Calculated properties

| crystal | space group | case | theory | remark | result | experiment |
|---|---|---|---|---|---|---|
| monoclinic In5BP4Sb2 | Cm, #8 | - | r2SCAN | - | average DOS within approximately ±0.4 eV of the Fermi level 0.079 states/eV per atom | - |
| rhombohedral AuIn3Ag8 | R3m, #160 | - | LDA | doubtful: the k-mesh, or the interpolation on it, may be too coarse | average DOS within approximately ±0.4 eV of the Fermi level 0.358 states/eV per atom | - |
| rhombohedral Co6W7 | R-3m, #166 | - | PBEsol | - | average DOS within approximately ±0.4 eV of the Fermi level 0.892 states/eV per atom | - |
| monoclinic C6H8N2Te2 | P2_1/c, #14 | at 4.5 GPa | v2-sregTM | - | average DOS within approximately ±0.4 eV of the Fermi level 0.089 states/eV per atom | - |
| rhombohedral In6AuAg2Ni3Pd3 | R3, #146 | - | r2SCAN+rVV10 | - | average DOS within approximately ±0.4 eV of the Fermi level 0.470 states/eV per atom | - |
| tetragonal Co2YSi2 | I4/mmm, #139 | - | r2SCAN | - | average DOS within approximately ±0.4 eV of the Fermi level 0.511 states/eV per atom | - |
| orthorhombic InCo6Fe5 | Immm, #71 | -1.6% biaxial strain in the (001) plane | HSE06 | - | average DOS within approximately ±0.4 eV of the Fermi level 0.134 states/eV per atom; spin polarization near the Fermi level 68.12 %; maximum spin magnetic moment on a single atom 3.247 μ_B | - |
| cubic NiPt7 | Fm-3m, #225 | no spin | BEEF-vdW | - | average DOS within approximately ±0.4 eV of the Fermi level 1.667 states/eV per atom | - |
| orthorhombic arsenic monoselenide | Cmc2_1, #36 | at 4.5 GPa | LDA | - | average DOS within approximately ±0.4 eV of the Fermi level 0.374 states/eV per atom | - |
| trigonal BAl5N5Sb | P3m1, #156 | - | HSE06 | - | average DOS within approximately ±0.4 eV of the Fermi level 0.085 states/eV per atom | - |
| monoclinic Ni5Pt4Co2Fe2 | Cm, #8 | - | PBEsol | - | average DOS within approximately ±0.4 eV of the Fermi level 1.095 states/eV per atom; spin polarization near the Fermi level -50.27 %; maximum spin magnetic moment on a single atom 2.889 μ_B | - |
| Ga7N2P2Sb3 | R3m | - | PBEsol | - | average DOS within approximately ±0.4 eV of the Fermi level 0.139 states/eV per atom | - |
| rhombohedral WNb4Se10 | R3m, #160 | - | BEEF-vdW | - | average DOS within approximately ±0.4 eV of the Fermi level 0.607 states/eV per atom | - |
| ZrNbMo2Cr4C4 | I4mm | - | HISS | - | average DOS within approximately ±0.4 eV of the Fermi level 0.427 states/eV per atom | - |
| rhombohedral Cr4V3 | R-3, #148 | - | MS2 | - | average DOS within approximately ±0.4 eV of the Fermi level 0.896 states/eV per atom | - |
| Ge3Si4C5 | P3m1 | - | HSE06 | - | average DOS within approximately ±0.4 eV of the Fermi level 0.124 states/eV per atom | - |
| rhombohedral In7PN4Sb2 | R3m, #160 | - | HSE06 | - | average DOS within approximately ±0.4 eV of the Fermi level 0.214 states/eV per atom | - |
| cubic In3ZnAu2 | Pn-3m, #224 | - | optPBE-vdW | - | average DOS within approximately ±0.4 eV of the Fermi level 0.371 states/eV per atom | - |
| triclinic Pt2La3CaSi2 | P1, #1 | - | PBEsol | - | average DOS within approximately ±0.4 eV of the Fermi level 0.774 states/eV per atom | - |
| hexagonal Sn3Rh6SrAs | P-6m2, #187 | +4.5% shear strain between [11-20] and [1-100] | PBEsol | - | average DOS within approximately ±0.4 eV of the Fermi level 0.446 states/eV per atom; elastic strain energy 6.851 meV atom⁻¹; τ 2.796 GPa | - |
| orthorhombic CoWGe | Pnma, #62 | on the lattice of VCoGe | PBEsol | - | average DOS within approximately ±0.4 eV of the Fermi level 0.715 states/eV per atom | - |
| tetragonal In2Zr | I4_1/amd, #141 | - | r2SCAN | - | average DOS within approximately ±0.4 eV of the Fermi level 0.367 states/eV per atom | - |
| trigonal PtSSe | P3m1, #156 | at 6 GPa | rev-vdW-DF2 | - | average DOS within approximately ±0.4 eV of the Fermi level 0.265 states/eV per atom | - |
| cubic Ir7Cu | Fm-3m, #225 | - | HSE06 | - | average DOS within approximately ±0.4 eV of the Fermi level 0.842 states/eV per atom | - |
| monoclinic Bi2PtPdO8 | P2/m, #10 | +1% biaxial strain in the (100) plane | HSE06 | - | average DOS within approximately ±0.4 eV of the Fermi level 0.230 states/eV per atom | - |
| brownmillerite Fe2Sr2O5 | Pbcm, #57 | +0.8% uniaxial strain along [010] | PBEsol | - | average DOS within approximately ±0.4 eV of the Fermi level 0.442 states/eV per atom; spin polarization near the Fermi level -37.21 %; maximum spin magnetic moment on a single atom 3.359 μ_B; elastic strain energy 0.249 meV atom⁻¹; σ (uniaxial, tension positive) 0.860 GPa | unstrained Fe2Sr2O5 (Pnma): ordered moment 4.5 μB (for Fe, 77 K) |
| Sb2CrO2S3 | I4/mmm | spins ferromagnetic | r2SCAN | - | average DOS within approximately ±0.4 eV of the Fermi level 0.383 states/eV per atom; spin polarization near the Fermi level 22.82 %; maximum spin magnetic moment on a single atom 3.027 μ_B | - |
| orthorhombic Ta2HfC | Cmcm, #63 | - | LAK | - | average DOS within approximately ±0.4 eV of the Fermi level 0.424 states/eV per atom | - |
| CoZn13 | C2/m | - | HSEsol | - | average DOS within approximately ±0.4 eV of the Fermi level 0.164 states/eV per atom | - |
| orthorhombic Y8C2BiPb3 | Amm2, #38 | +1.6% biaxial strain in the (001) plane, other dimensions held | PBEsol | - | average DOS within approximately ±0.4 eV of the Fermi level 0.448 states/eV per atom; elastic strain energy 6.930 meV atom⁻¹; average of the two in-plane principal stresses (tension taken as positive) 2.597 GPa | - |
| monoclinic Cu2Au8Mn | C2/m, #12 | +0.75% biaxial strain in the (100) plane | PBEsol | - | average DOS within approximately ±0.4 eV of the Fermi level 0.322 states/eV per atom; spin polarization near the Fermi level -7.74 %; maximum spin magnetic moment on a single atom 4.025 μ_B; elastic strain energy 0.611 meV atom⁻¹; average of the two in-plane principal stresses (tension taken as positive) 0.789 GPa | - |
| monoclinic MoNbTaZrS8 | Cm, #8 | - | optB88-vdW | - | average DOS within approximately ±0.4 eV of the Fermi level 0.547 states/eV per atom | - |